First-principles data

a (101)-oriented In2Ni4Sr surface (I4/mcm) (13.8-Å-thick slab) was studied in DFT (PBEsol), where its γ_surf equals 1.25 J/m2.